Computed values

Calculations on a Ti atom occupying a Nb lattice site (Ti_Nb) in NbMo2Al [No. 40] (25% Ti doping) with PBEsol yield a density of states within about 0.4 eV of the Fermi level of 0.716 states/eV per atom. Calculations on the (010) surface of TiMo [Cmme] (9.1 Å film) with PBE yield a work function of 4.6 eV. Calculations on the (111) surface plane of Cs2GeI6 [No. 225] (slab thickness = 6.5 Å) with PBE yield a work function of 5.5 eV. With r²SCAN, we obtain for Zn2SnSiN4 [No. 7] a hole mass (harmonic mean over directions) of 0.915 m_e.